Relaxed structures from a DFT study of Mn at the coincidence interface of Ru(0001) with N-terminated wurtzite AlN(000-1)

They can include metastable forms and reference structures, such as a clean host or a free molecule. Learned potentials proposed many of the starting structures, and made any amorphous part.

A periodic cell (Al36MnN36Ru83, net moment 3 μB), relaxed in r2SCAN with the first 30 atoms held:
156
Lattice="8.1129 4.684 0 -8.1129 4.684 0 0 0 25.2926" pbc="T T T"
N 0.906 1.561 21.113
N -1.788 3.129 21.113
N 3.62 3.129 21.113
N -4.504 4.696 21.113
N 0.905 4.696 21.113
N 6.314 4.696 21.113
N -1.799 6.245 21.113
N 3.61 6.245 21.113
N 0.916 7.813 21.113
Al -2.707 1.585 21.735
Al 2.702 1.585 21.735
Al -5.381 3.128 21.735
Al 0.028 3.128 21.735
Al -2.707 4.673 21.735
Al 2.701 4.673 21.735
Al -0.002 6.269 21.735
Al -2.676 7.812 21.735
Al -0.003 9.357 21.735
Ru 0.454 0.797 24.233
Ru -3.598 3.129 24.205
Ru -0.901 3.12 24.233
Ru 1.81 3.129 24.205
Ru 4.508 3.12 24.233
Ru -4.94 5.469 24.233
Ru -2.25 5.481 24.233
Ru 0.469 5.469 24.233
Ru 3.159 5.481 24.233
Ru 5.878 5.469 24.233
Ru -0.894 7.813 24.205
Ru 1.803 7.804 24.233
Ru -0.893 1.567 1.023
Ru 1.834 1.574 1.013
Ru -4.958 3.887 1.018
Ru -2.261 3.928 1.018
Ru 0.452 3.887 1.014
Ru 3.147 3.927 1.013
Ru 5.86 3.889 1.018
Ru -3.597 6.252 1.023
Ru -0.872 6.256 1.017
Ru 1.812 6.251 1.023
Ru 4.538 6.256 1.018
Ru 0.444 8.611 1.018
Ru 0.466 0.795 3.131
Ru -3.597 3.13 3.137
Ru -0.899 3.129 3.131
Ru 4.507 3.13 3.131
Ru -4.947 5.466 3.131
Ru -2.24 5.479 3.135
Ru 0.463 5.464 3.13
Ru 3.168 5.477 3.132
Ru 5.872 5.465 3.135
Ru -0.892 7.814 3.137
Ru 1.804 7.813 3.135
Ru 1.812 3.13 3.153
Ru -0.892 1.567 5.287
Ru 1.812 1.567 5.278
Ru -4.95 3.908 5.275
Ru -2.247 3.91 5.276
Ru 0.457 3.91 5.277
Ru 3.163 3.91 5.277
Ru 5.868 3.911 5.275
Ru -3.598 6.252 5.287
Ru -0.894 6.252 5.276
Ru 1.811 6.25 5.287
Ru 4.517 6.253 5.276
Ru 0.458 8.592 5.275
Ru 0.452 0.782 7.415
Ru -3.597 3.13 7.425
Ru -0.885 3.127 7.418
Ru 1.811 3.129 7.434
Ru 4.524 3.125 7.414
Ru -4.95 5.479 7.417
Ru -2.252 5.468 7.43
Ru 0.46 5.481 7.414
Ru 3.159 5.466 7.418
Ru 5.87 5.48 7.43
Ru -0.893 7.814 7.429
Ru 1.818 7.809 7.43
Ru 1.783 1.58 9.533
Ru -4.944 3.936 9.54
Ru -2.226 3.893 9.541
Ru 0.485 3.93 9.533
Ru 3.168 3.879 9.534
Ru 5.875 3.941 9.541
Ru -0.922 6.243 9.542
Ru 4.493 6.244 9.541
Ru 0.482 8.572 9.542
Ru -0.881 1.575 9.562
Ru 1.812 6.239 9.562
Ru -3.608 6.258 9.563
Ru 0.378 0.656 11.611
Ru -3.599 3.132 11.551
Ru -0.745 3.127 11.596
Ru 4.672 3.124 11.611
Ru -2.318 5.348 11.607
Ru 3.09 5.346 11.597
Ru -5.021 5.602 11.598
Ru 0.386 5.61 11.612
Ru 5.798 5.6 11.607
Ru -0.894 7.816 11.551
Ru 1.956 7.81 11.605
Mn 1.81 3.133 11.883
N 0.012 0.021 13.689
N -2.683 1.552 13.678
N 2.71 1.575 13.672
N 0.015 3.125 13.671
N 5.4 3.125 13.69
N -2.692 4.71 13.678
N 2.704 4.684 13.67
N 0.017 6.239 13.69
N 2.691 7.807 13.678
Al -1.793 3.131 14.222
Al -4.504 4.691 14.223
Al 6.32 4.683 14.238
Al 3.613 6.247 14.223
Al -1.792 6.257 14.238
Al 0.901 7.813 14.237
Al 0.905 1.559 14.255
Al 3.621 3.129 14.255
Al 0.903 4.696 14.255
N -1.798 3.129 16.133
N -4.5 4.687 16.133
N 6.32 4.684 16.145
N -1.793 6.255 16.145
N 3.615 6.252 16.133
N 0.903 7.813 16.144
N 0.911 1.571 16.152
N 3.608 3.129 16.152
N 0.91 4.685 16.152
Al 0.007 0.005 16.728
Al -2.696 1.567 16.717
Al -5.402 3.127 16.717
Al 0.003 3.128 16.728
Al 5.416 3.128 16.728
Al -2.697 4.69 16.717
Al 2.713 4.693 16.728
Al -5.4 6.248 16.728
Al 0.007 6.252 16.728
N 0.007 0.005 18.628
N -2.698 1.569 18.621
N 2.712 1.567 18.628
N -5.4 3.128 18.621
N 0.007 3.128 18.628
N 5.417 3.128 18.628
N -2.698 4.688 18.621
N 2.712 4.69 18.628
N 0.007 6.252 18.628
Al 0.907 1.564 19.21
Al -1.794 3.128 19.209
Al 3.616 3.128 19.21
Al -4.501 4.691 19.209
Al 0.907 4.692 19.21
Al 6.315 4.693 19.209
Al -1.798 6.248 19.209
Al 3.612 6.25 19.209
Al 0.913 7.812 19.209

A periodic cell (Al36MnN36Ru83, net moment 2.5 μB), relaxed in r2SCAN with the first 30 atoms held:
156
Lattice="8.1129 4.684 0 -8.1129 4.684 0 0 0 25.2926" pbc="T T T"
N 0.906 1.561 21.113
N -1.788 3.129 21.113
N 3.62 3.129 21.113
N -4.504 4.696 21.113
N 0.905 4.696 21.113
N 6.314 4.696 21.113
N -1.799 6.245 21.113
N 3.61 6.245 21.113
N 0.916 7.813 21.113
Al -2.707 1.585 21.735
Al 2.702 1.585 21.735
Al -5.381 3.128 21.735
Al 0.028 3.128 21.735
Al -2.707 4.673 21.735
Al 2.701 4.673 21.735
Al -0.002 6.269 21.735
Al -2.676 7.812 21.735
Al -0.003 9.357 21.735
Ru 0.454 0.797 24.233
Ru -3.598 3.129 24.205
Ru -0.901 3.12 24.233
Ru 1.81 3.129 24.205
Ru 4.508 3.12 24.233
Ru -4.94 5.469 24.233
Ru -2.25 5.481 24.233
Ru 0.469 5.469 24.233
Ru 3.159 5.481 24.233
Ru 5.878 5.469 24.233
Ru -0.894 7.813 24.205
Ru 1.803 7.804 24.233
Ru -0.889 1.567 1.017
Ru 1.833 1.571 1.013
Ru -4.955 3.889 1.019
Ru -2.258 3.928 1.017
Ru 0.453 3.889 1.018
Ru 3.152 3.928 1.017
Ru 5.863 3.889 1.018
Ru -3.595 6.252 1.02
Ru -0.869 6.255 1.018
Ru 1.814 6.251 1.021
Ru 4.54 6.257 1.017
Ru 0.447 8.612 1.014
Ru 0.47 0.794 3.15
Ru -3.593 3.131 3.138
Ru -0.895 3.131 3.131
Ru 1.816 3.13 3.134
Ru 4.515 3.132 3.135
Ru -4.942 5.464 3.131
Ru -2.234 5.478 3.133
Ru 0.467 5.463 3.134
Ru 3.175 5.478 3.133
Ru 5.876 5.463 3.131
Ru -0.888 7.816 3.134
Ru 1.809 7.816 3.13
Ru -0.886 1.57 5.273
Ru 1.817 1.568 5.277
Ru -4.943 3.911 5.29
Ru -2.238 3.913 5.277
Ru 0.466 3.91 5.288
Ru 3.172 3.912 5.276
Ru 5.875 3.912 5.288
Ru -0.887 6.25 5.275
Ru -3.589 6.253 5.272
Ru 1.82 6.251 5.269
Ru 4.521 6.253 5.277
Ru 0.467 8.594 5.277
Ru 0.461 0.781 7.434
Ru -3.588 3.131 7.433
Ru -0.875 3.129 7.414
Ru 1.822 3.133 7.415
Ru 4.537 3.13 7.43
Ru -4.938 5.48 7.415
Ru -2.241 5.469 7.423
Ru 0.471 5.481 7.425
Ru 3.168 5.468 7.425
Ru 5.876 5.478 7.415
Ru -0.885 7.816 7.413
Ru 1.833 7.812 7.41
Ru -0.871 1.566 9.549
Ru 1.785 1.554 9.53
Ru -2.207 3.894 9.541
Ru 0.477 3.931 9.542
Ru 3.2 3.892 9.54
Ru -0.906 6.245 9.537
Ru 4.499 6.245 9.547
Ru 0.495 8.583 9.536
Ru -4.941 3.95 9.553
Ru 5.9 3.951 9.553
Ru -3.579 6.257 9.557
Ru 1.828 6.254 9.555
Ru -3.57 3.147 11.555
Ru -0.731 3.124 11.611
Ru 1.822 3.118 11.551
Ru 4.681 3.139 11.614
Ru 3.092 5.336 11.607
Ru -2.3 5.355 11.601
Ru -5.014 5.605 11.596
Ru 0.408 5.607 11.604
Ru 5.792 5.598 11.613
Ru -0.886 7.794 11.561
Ru 1.981 7.791 11.617
Mn 0.358 0.589 11.786
N 0.01 0.039 13.698
N 2.699 1.559 13.676
N -0.021 3.12 13.692
N 5.388 3.124 13.689
N -2.707 4.704 13.672
N 2.705 4.709 13.682
N 0.005 6.244 13.676
N 5.419 6.237 13.687
N 2.681 7.806 13.692
Al -1.813 3.129 14.236
Al 3.594 3.131 14.233
Al -4.515 4.687 14.229
Al 0.898 4.687 14.232
Al 6.308 4.685 14.241
Al -1.806 6.253 14.235
Al 3.607 6.256 14.236
Al 0.893 7.815 14.237
Al 0.905 1.588 14.279
N -1.81 3.131 16.144
N 3.599 3.129 16.142
N -4.507 4.688 16.139
N 0.902 4.687 16.141
N 6.312 4.686 16.146
N -1.8 6.255 16.141
N 3.609 6.256 16.144
N 0.894 7.814 16.145
N 0.905 1.574 16.165
Al -0.001 0.005 16.73
Al -2.704 1.567 16.724
Al 2.71 1.567 16.731
Al -5.411 3.129 16.721
Al -0.005 3.135 16.73
Al 5.406 3.128 16.722
Al -2.706 4.692 16.723
Al 2.704 4.693 16.722
Al 0.001 6.251 16.723
N 0.002 0.005 18.63
N -2.701 1.569 18.626
N 2.709 1.569 18.629
N -5.405 3.129 18.624
N 0.003 3.131 18.629
N 5.412 3.129 18.625
N -2.703 4.69 18.625
N 2.707 4.69 18.625
N 0.002 6.253 18.625
Al 0.904 1.566 19.209
Al -1.798 3.13 19.209
Al 3.613 3.13 19.209
Al -4.505 4.692 19.21
Al 0.904 4.694 19.21
Al 6.311 4.693 19.209
Al -1.801 6.249 19.208
Al 3.608 6.25 19.207
Al 0.908 7.813 19.209

A periodic cell (Al36MnN36Ru83, net moment 0.9 μB), relaxed in r2SCAN with the first 30 atoms held:
156
Lattice="8.1129 4.684 0 -8.1129 4.684 0 0 0 25.2926" pbc="T T T"
N 0.906 1.561 21.113
N -1.788 3.129 21.113
N 3.62 3.129 21.113
N -4.504 4.696 21.113
N 0.905 4.696 21.113
N 6.314 4.696 21.113
N -1.799 6.245 21.113
N 3.61 6.245 21.113
N 0.916 7.813 21.113
Al -2.707 1.585 21.735
Al 2.702 1.585 21.735
Al -5.381 3.128 21.735
Al 0.028 3.128 21.735
Al -2.707 4.673 21.735
Al 2.701 4.673 21.735
Al -0.002 6.269 21.735
Al -2.676 7.812 21.735
Al -0.003 9.357 21.735
Ru 0.454 0.797 24.233
Ru -3.598 3.129 24.205
Ru -0.901 3.12 24.233
Ru 1.81 3.129 24.205
Ru 4.508 3.12 24.233
Ru -4.94 5.469 24.233
Ru -2.25 5.481 24.233
Ru 0.469 5.469 24.233
Ru 3.159 5.481 24.233
Ru 5.878 5.469 24.233
Ru -0.894 7.813 24.205
Ru 1.803 7.804 24.233
Ru -0.892 1.57 1.02
Ru 1.835 1.574 1.018
Ru -4.956 3.892 1.017
Ru -2.259 3.93 1.022
Ru 0.452 3.891 1.017
Ru 3.15 3.93 1.018
Ru 5.861 3.892 1.019
Ru -3.596 6.253 1.02
Ru -0.87 6.258 1.016
Ru 1.812 6.253 1.022
Ru 4.539 6.259 1.016
Ru 0.446 8.614 1.018
Ru 0.468 0.798 3.135
Ru -3.595 3.135 3.14
Ru -0.898 3.135 3.137
Ru 1.814 3.135 3.138
Ru 4.511 3.135 3.134
Ru -4.943 5.469 3.138
Ru -2.236 5.483 3.137
Ru 0.463 5.469 3.138
Ru 3.172 5.482 3.135
Ru 5.873 5.471 3.138
Ru -0.89 7.819 3.137
Ru 1.806 7.819 3.134
Ru -0.889 1.573 5.273
Ru 1.814 1.575 5.281
Ru -4.949 3.918 5.278
Ru -2.242 3.918 5.295
Ru 0.464 3.918 5.277
Ru 3.166 3.917 5.279
Ru 5.871 3.918 5.279
Ru -3.595 6.261 5.274
Ru -0.889 6.261 5.279
Ru 1.815 6.259 5.275
Ru 4.518 6.256 5.277
Ru 0.462 8.602 5.278
Ru 0.458 0.795 7.427
Ru -3.587 3.145 7.415
Ru -0.889 3.143 7.415
Ru 1.815 3.139 7.429
Ru 4.529 3.138 7.426
Ru -4.944 5.492 7.424
Ru -2.246 5.468 7.416
Ru 0.466 5.491 7.426
Ru 3.161 5.477 7.427
Ru 5.874 5.492 7.425
Ru -0.888 7.826 7.428
Ru 1.823 7.819 7.425
Ru 1.787 1.571 9.547
Ru 3.194 3.899 9.546
Ru -4.932 3.958 9.541
Ru 0.465 3.958 9.547
Ru 5.88 3.953 9.544
Ru -0.912 6.244 9.543
Ru 4.503 6.256 9.546
Ru 0.493 8.585 9.547
Ru -0.893 1.583 9.564
Mn -2.214 3.897 9.574
Ru -3.589 6.255 9.558
Ru 1.822 6.267 9.564
Ru -3.563 3.155 11.544
Ru 0.39 0.671 11.613
Ru -0.736 3.134 11.62
Ru 1.821 3.145 11.558
Ru 4.676 3.131 11.61
Ru -2.305 5.339 11.591
Ru 3.099 5.355 11.61
Ru -5.013 5.614 11.612
Ru 0.396 5.615 11.611
Ru 5.801 5.61 11.616
Ru -0.883 7.824 11.553
Ru 1.981 7.822 11.615
N 0.006 0.014 13.68
N -0.015 3.115 13.692
N -2.701 4.687 13.68
N 2.711 4.698 13.678
N -5.392 6.228 13.686
N 0.013 6.227 13.684
N 5.425 6.225 13.687
N -2.72 7.796 13.682
N 2.682 7.798 13.689
Al 0.909 1.562 14.239
Al -1.807 3.117 14.241
Al 3.603 3.121 14.235
Al -4.504 4.672 14.236
Al 0.905 4.676 14.237
Al 6.314 4.672 14.238
Al -1.802 6.239 14.23
Al 3.612 6.249 14.236
Al 0.894 7.803 14.237
N 0.909 1.563 16.145
N -1.805 3.121 16.146
N 3.604 3.123 16.142
N -4.502 4.677 16.144
N 0.908 4.678 16.144
N 6.316 4.676 16.144
N -1.797 6.247 16.14
N 3.613 6.248 16.143
N 0.897 7.806 16.144
Al -2.699 1.558 16.724
Al 0.003 3.121 16.723
Al -8.109 4.684 16.724
Al -2.701 4.684 16.723
Al 2.709 4.685 16.723
Al -5.403 6.243 16.723
Al 0.003 6.242 16.722
Al -2.702 7.804 16.722
Al 2.705 7.805 16.722
N -2.699 1.563 18.626
N 2.71 1.564 18.625
N -5.403 3.124 18.625
N 0.006 3.124 18.626
N -8.108 4.685 18.627
N -2.7 4.685 18.626
N 2.709 4.685 18.626
N 0.004 6.248 18.625
N -2.698 7.808 18.625
Al 0.906 1.561 19.207
Al -1.794 3.125 19.207
Al 3.614 3.125 19.207
Al -4.503 4.688 19.207
Al 0.906 4.689 19.207
Al 6.314 4.688 19.207
Al -1.799 6.245 19.207
Al 3.61 6.245 19.207
Al 0.909 7.809 19.207

A periodic cell (Al36MnN36Ru83, net moment 0.8 μB), relaxed in r2SCAN with the first 30 atoms held:
156
Lattice="8.1129 4.684 0 -8.1129 4.684 0 0 0 25.2926" pbc="T T T"
N 0.906 1.561 21.113
N -1.788 3.129 21.113
N 3.62 3.129 21.113
N -4.504 4.696 21.113
N 0.905 4.696 21.113
N 6.314 4.696 21.113
N -1.799 6.245 21.113
N 3.61 6.245 21.113
N 0.916 7.813 21.113
Al -2.707 1.585 21.735
Al 2.702 1.585 21.735
Al -5.381 3.128 21.735
Al 0.028 3.128 21.735
Al -2.707 4.673 21.735
Al 2.701 4.673 21.735
Al -0.002 6.269 21.735
Al -2.676 7.812 21.735
Al -0.003 9.357 21.735
Ru 0.454 0.797 24.233
Ru -3.598 3.129 24.205
Ru -0.901 3.12 24.233
Ru 1.81 3.129 24.205
Ru 4.508 3.12 24.233
Ru -4.94 5.469 24.233
Ru -2.25 5.481 24.233
Ru 0.469 5.469 24.233
Ru 3.159 5.481 24.233
Ru 5.878 5.469 24.233
Ru -0.894 7.813 24.205
Ru 1.803 7.804 24.233
Ru -0.893 1.568 1.025
Ru 1.833 1.573 1.016
Ru -4.957 3.889 1.019
Ru -2.26 3.928 1.017
Ru 0.451 3.888 1.017
Ru 3.148 3.928 1.019
Ru 5.86 3.889 1.017
Ru -3.597 6.252 1.022
Ru -0.871 6.257 1.018
Ru 1.811 6.252 1.023
Ru 4.538 6.257 1.016
Ru 0.444 8.612 1.017
Ru 0.466 0.795 3.138
Ru -3.595 3.13 3.142
Ru -0.9 3.132 3.137
Ru 1.81 3.13 3.142
Ru 4.509 3.131 3.134
Ru -4.947 5.465 3.134
Ru -2.239 5.479 3.134
Ru 0.462 5.465 3.135
Ru 3.17 5.479 3.135
Ru 5.871 5.465 3.137
Ru -0.892 7.817 3.142
Ru 1.804 7.815 3.135
Ru -0.893 1.569 5.291
Ru 1.813 1.568 5.279
Ru -4.951 3.912 5.28
Ru -2.246 3.913 5.279
Ru 0.459 3.914 5.278
Ru 3.164 3.911 5.281
Ru 5.865 3.91 5.278
Ru -3.598 6.253 5.273
Ru -0.893 6.252 5.281
Ru 1.811 6.253 5.275
Ru 4.513 6.252 5.278
Ru 0.461 8.593 5.278
Ru 0.446 0.791 7.415
Ru -3.598 3.131 7.426
Ru -0.887 3.118 7.414
Ru 1.811 3.132 7.426
Ru 4.522 3.127 7.425
Ru -4.948 5.481 7.426
Ru -2.251 5.471 7.426
Ru 0.46 5.482 7.429
Ru 3.157 5.469 7.429
Ru 5.877 5.485 7.414
Ru -0.893 7.815 7.426
Ru 1.819 7.812 7.428
Ru 1.776 1.568 9.544
Ru -4.945 3.945 9.545
Ru -2.225 3.882 9.544
Ru 0.463 3.933 9.545
Ru 3.188 3.892 9.546
Ru 5.883 3.946 9.542
Ru -0.922 6.243 9.546
Ru 4.497 6.249 9.547
Ru 0.474 8.582 9.547
Mn -0.893 1.571 9.605
Ru -3.597 6.254 9.564
Ru 1.812 6.254 9.566
Ru 0.377 0.673 11.61
Ru -3.6 3.132 11.558
Ru -0.75 3.118 11.609
Ru 1.809 3.139 11.558
Ru 4.669 3.13 11.609
Ru -2.321 5.343 11.611
Ru 3.09 5.349 11.613
Ru -5.024 5.608 11.612
Ru 0.388 5.602 11.613
Ru 5.808 5.605 11.611
Ru -0.89 7.818 11.558
Ru 1.957 7.814 11.611
N 0.007 0.019 13.684
N -2.683 1.557 13.686
N -0.006 3.118 13.685
N 5.398 3.122 13.684
N -2.691 4.705 13.683
N 2.718 4.706 13.682
N -5.388 6.235 13.685
N 0.02 6.234 13.684
N 2.693 7.806 13.683
Al 0.913 1.566 14.238
Al -1.798 3.129 14.238
Al 3.608 3.127 14.236
Al -4.497 4.682 14.236
Al 0.912 4.68 14.236
Al 6.317 4.684 14.238
Al -1.791 6.254 14.236
Al 3.618 6.255 14.237
Al 0.902 7.811 14.236
N 0.913 1.568 16.145
N -1.799 3.129 16.145
N 3.608 3.128 16.143
N -4.497 4.682 16.143
N 0.912 4.683 16.143
N 6.319 4.683 16.145
N -1.792 6.254 16.143
N 3.617 6.254 16.143
N 0.903 7.811 16.143
Al 0.008 0.005 16.723
Al -2.695 1.565 16.723
Al -5.403 3.127 16.723
Al 0.007 3.126 16.723
Al 5.414 3.127 16.723
Al -2.696 4.69 16.723
Al 2.713 4.69 16.723
Al -5.399 6.247 16.723
Al 0.009 6.248 16.723
N 0.007 0.004 18.626
N -2.697 1.567 18.626
N 2.712 1.567 18.626
N -5.4 3.128 18.626
N 0.009 3.127 18.626
N 5.417 3.127 18.626
N -2.697 4.689 18.626
N 2.712 4.688 18.626
N 0.007 6.251 18.626
Al 0.908 1.564 19.207
Al -1.792 3.128 19.207
Al 3.616 3.128 19.207
Al -4.501 4.691 19.207
Al 0.908 4.691 19.207
Al 6.316 4.691 19.207
Al -1.797 6.248 19.207
Al 3.612 6.248 19.207
Al 0.912 7.812 19.207

A slab (Al36MnN36Ru84, net moment 8.7 μB), relaxed in r2SCAN with the first 30 atoms held:
157
Lattice="8.1129 4.684 0 -8.1129 4.684 0 0 0 36.14" pbc="T T F"
N 0.907 1.561 13.848
N -1.787 3.129 13.848
N 3.621 3.129 13.848
N -4.502 4.696 13.848
N 0.906 4.696 13.848
N 6.315 4.696 13.848
N -1.798 6.245 13.848
N 3.611 6.245 13.848
N 0.917 7.813 13.848
Al -2.706 1.585 14.47
Al 2.703 1.585 14.47
Al -5.38 3.128 14.47
Al 0.029 3.128 14.47
Al -2.706 4.672 14.47
Al 2.702 4.672 14.47
Al -0.001 6.269 14.47
Al -2.675 7.812 14.47
Al -0.002 9.356 14.47
Ru -3.597 3.128 16.94
Ru 1.811 3.128 16.94
Ru -0.893 7.812 16.94
Ru 0.455 0.797 16.967
Ru -0.9 3.12 16.967
Ru 4.509 3.12 16.967
Ru -4.939 5.469 16.967
Ru -2.249 5.481 16.967
Ru 0.47 5.468 16.967
Ru 3.16 5.481 16.967
Ru 5.879 5.468 16.967
Ru 1.804 7.804 16.967
Mn -0.899 1.592 5.198
N -0.038 0.072 6.409
N -2.603 1.555 6.413
N -0.035 3.04 6.417
N 2.718 4.677 6.519
N -5.393 3.123 6.611
N -2.694 4.678 6.563
N -5.397 6.238 6.643
N 0.008 6.242 6.608
N -2.697 7.798 6.689
Al 0.929 4.6 6.876
Al 3.677 6.188 6.88
Al 0.867 7.887 6.921
Al 3.565 3.141 6.978
Al -1.826 3.175 7.041
Al -4.442 4.713 6.985
Al -1.828 6.178 7.003
Al 0.939 1.561 7.056
Al 6.32 4.691 7.077
N 3.627 3.125 8.936
N -4.51 4.68 8.941
N 0.887 4.68 8.866
N -1.787 6.265 8.939
N 3.633 6.264 8.867
N 0.905 7.82 8.87
N 0.903 1.564 8.96
N -1.79 3.118 8.956
N 6.319 4.688 8.965
Al -5.398 3.118 9.439
Al -2.699 4.686 9.442
Al 2.706 4.702 9.386
Al 0.018 6.246 9.439
Al -2.703 1.575 9.476
Al 0.005 3.132 9.471
Al -8.101 4.686 9.484
Al -5.396 6.248 9.457
Al -2.698 7.809 9.489
N 2.708 4.693 11.345
N -2.702 1.568 11.39
N 2.713 1.569 11.384
N -5.403 3.122 11.368
N 0.013 3.132 11.389
N -8.102 4.682 11.391
N -2.697 4.691 11.376
N 0.014 6.254 11.367
N -2.694 7.812 11.398
Al 0.912 1.566 11.928
Al -1.792 3.132 11.925
Al 3.611 3.134 11.918
Al -4.501 4.691 11.919
Al 0.914 4.695 11.922
Al 6.315 4.692 11.934
Al -1.793 6.245 11.925
Al 3.606 6.244 11.924
Al 0.916 7.807 11.933
Ru -0.892 1.567 19.045
Ru 1.835 1.571 19.042
Ru -4.957 3.888 19.043
Ru -2.259 3.928 19.042
Ru 0.452 3.888 19.043
Ru 3.149 3.928 19.042
Ru 5.861 3.888 19.043
Ru -3.596 6.251 19.045
Ru -0.869 6.255 19.042
Ru 1.812 6.251 19.045
Ru 4.539 6.255 19.042
Ru 0.445 8.612 19.042
Ru 0.466 0.794 21.161
Ru -3.597 3.128 21.162
Ru -0.903 3.129 21.161
Ru 1.812 3.128 21.162
Ru 4.506 3.129 21.161
Ru -4.946 5.462 21.161
Ru -2.239 5.478 21.161
Ru 0.463 5.462 21.161
Ru 3.17 5.478 21.161
Ru 5.871 5.462 21.161
Ru -0.893 7.812 21.162
Ru 1.802 7.813 21.161
Ru -0.893 1.566 23.307
Ru 1.813 1.567 23.308
Ru -4.951 3.907 23.307
Ru -2.247 3.91 23.308
Ru 0.458 3.907 23.307
Ru 3.162 3.91 23.308
Ru 5.867 3.907 23.307
Ru -3.598 6.25 23.307
Ru -0.892 6.251 23.308
Ru 1.811 6.25 23.307
Ru 4.517 6.251 23.308
Ru 0.458 8.594 23.308
Ru 0.459 0.785 25.447
Ru -3.597 3.129 25.447
Ru -0.891 3.128 25.447
Ru 1.811 3.129 25.447
Ru 4.517 3.128 25.447
Ru -4.95 5.471 25.447
Ru -2.246 5.469 25.447
Ru 0.459 5.471 25.447
Ru 3.163 5.469 25.447
Ru 5.867 5.471 25.447
Ru -0.893 7.813 25.447
Ru 1.813 7.812 25.447
Ru -0.891 1.569 27.58
Ru 1.814 1.568 27.581
Ru -4.947 3.91 27.581
Ru -2.243 3.911 27.581
Ru 0.462 3.91 27.581
Ru 3.166 3.911 27.581
Ru 5.871 3.91 27.581
Ru -3.595 6.253 27.58
Ru -0.89 6.252 27.581
Ru 1.814 6.253 27.58
Ru 4.518 6.252 27.581
Ru 0.462 8.595 27.581
Ru 0.463 0.788 29.626
Ru -3.595 3.13 29.626
Ru -0.891 3.13 29.626
Ru 1.814 3.13 29.626
Ru 4.518 3.13 29.626
Ru -4.946 5.471 29.626
Ru -2.241 5.472 29.626
Ru 0.462 5.471 29.626
Ru 3.167 5.472 29.626
Ru 5.871 5.471 29.626
Ru -0.89 7.814 29.626
Ru 1.814 7.814 29.626
